Calculated properties

RhH(CO)4(a) → Rh(CO)4(a) + H(a) on the Rh(111) facet | rev-vdW-DF2 (remark: it probably has a faster way to split) | Rh–H distance in the transition state, breaking bond: 2.20 angstrom | ν_imag of the transition state (magnitude, slab frozen): 262 cm^-1 | net charge on the adsorbate at the saddle point (Bader partitioning): -0.52 e | zero-point energy contribution to the forward activation barrier: -0.03 eV